DFT results

MACE-MPA-0 (machine-learned potential) predicts that Ga2AlAsS3 (space group #8) has an average volume per atom of 23.3 Å3/atom.
PBEsol gives Ge substituting for Al in Sc3InAl2N6 (space group Pmmm) (1 in 8) (remark: doubtful) a total spin magnetic moment of the cell of 0.330 Bohr magnetons and a largest atomic spin magnetic moment of 0.058 Bohr magnetons.
mBEEF gives the (110) surface of TiTaNbRh (space group P4mm) (6.7 Å film) a workfunction of 4.27 eV.
HSEsol predicts that a (010) film of CoPt3Ni3 (about 7 Å thick (on the ordered crystal's own axes), with Au for the outermost Pt) has a magnetization M of 0.84 μB/atom.
r2SCAN+SOC gives InAu2Sb (110) (space group #123) (film thickness 5.6 Å) a calculated energy gap of 0.00 eV.
LDA gives Sc5GeTe4 (100) (space group #87) (film thickness 9.1 Å) a workfunction of 3.60 eV.
r²SCAN predicts that La3InGe (110) (space group #69) (film thickness 11.6 Å) has an average distance from each atom to its closest neighbor of 3.016 angstrom, a vertical distance between the film's topmost and bottommost nuclei of 10.82 angstrom and a shortest interatomic distance of 2.848 angstrom.
HSE06 predicts that Mg6CdZnO8 (space group #65) has a calculated widest band gap in the vicinity of the Fermi level of 3.524 eV and a calculated E_gap (HOMO-LUMO) of 3.524 eV.